{"compound": "monoclinic HfAgZn11", "space_group": "C2/m", "method": "r2SCAN", "plasma frequency [eV]": 5.19, "rms Fermi velocity [×10⁵ m/s]": 8.61, "resistivity times mean free path [×10⁻¹⁶ Ω m²]": 16.8, "lowest plasma frequency [eV]": 4.40, "highest plasma frequency [eV]": 6.24, "resistivity times mean free path along best axis [×10⁻¹⁶ Ω m²]": 11.7}
{"compound": "La2FeAgC", "space_group": "P4/mmm", "method": "r2SCAN", "plasma frequency [eV]": 2.28, "rms Fermi velocity [×10⁵ m/s]": 2.77, "resistivity times mean free path [×10⁻¹⁶ Ω m²]": 29.7, "lowest plasma frequency [eV]": 2.26, "highest plasma frequency [eV]": 2.31, "resistivity times mean free path along best axis [×10⁻¹⁶ Ω m²]": 28.1}
{"compound": "Au2GaBi", "space_group": "Pmmn", "method": "r2SCAN", "plasma frequency [eV]": 5.89, "rms Fermi velocity [×10⁵ m/s]": 9.03, "resistivity times mean free path [×10⁻¹⁶ Ω m²]": 13.7, "lowest plasma frequency [eV]": 5.46, "highest plasma frequency [eV]": 6.39, "resistivity times mean free path along best axis [×10⁻¹⁶ Ω m²]": 12.0}
{"compound": "hexagonal Hf6BAs2", "space_group": "P-62m", "method": "r2SCAN", "plasma frequency [eV]": 2.62, "rms Fermi velocity [×10⁵ m/s]": 4.46, "resistivity times mean free path [×10⁻¹⁶ Ω m²]": 33.5, "lowest plasma frequency [eV]": 1.37, "highest plasma frequency [eV]": 4.09, "resistivity times mean free path along best axis [×10⁻¹⁶ Ω m²]": 14.0}
{"compound": "monoclinic Bi3TeSe3", "space_group": "P21/m", "method": "r2SCAN+rVV10", "plasma frequency [eV]": 4.12, "rms Fermi velocity [×10⁵ m/s]": 7.81, "resistivity times mean free path [×10⁻¹⁶ Ω m²]": 26.6, "lowest plasma frequency [eV]": 1.00, "highest plasma frequency [eV]": 5.61, "resistivity times mean free path along best axis [×10⁻¹⁶ Ω m²]": 16.0}
{"compound": "Sc6Co2In", "space_group": "Immm", "method": "r2SCAN", "plasma frequency [eV]": 1.54, "rms Fermi velocity [×10⁵ m/s]": 1.58, "resistivity times mean free path [×10⁻¹⁶ Ω m²]": 36.1, "lowest plasma frequency [eV]": 1.45, "highest plasma frequency [eV]": 1.67, "resistivity times mean free path along best axis [×10⁻¹⁶ Ω m²]": 30.6}
{"compound": "tetragonal Y2VRu5Si2", "space_group": "P4/mbm", "method": "r2SCAN", "plasma frequency [eV]": 2.46, "rms Fermi velocity [×10⁵ m/s]": 3.48, "resistivity times mean free path [×10⁻¹⁶ Ω m²]": 30.9, "lowest plasma frequency [eV]": 2.07, "highest plasma frequency [eV]": 3.09, "resistivity times mean free path along best axis [×10⁻¹⁶ Ω m²]": 19.0}
{"compound": "orthorhombic NiPt2", "space_group": "Cmcm", "method": "r2SCAN", "plasma frequency [eV]": 5.15, "rms Fermi velocity [×10⁵ m/s]": 3.80, "resistivity times mean free path [×10⁻¹⁶ Ω m²]": 8.16, "lowest plasma frequency [eV]": 4.37, "highest plasma frequency [eV]": 5.61, "resistivity times mean free path along best axis [×10⁻¹⁶ Ω m²]": 6.96}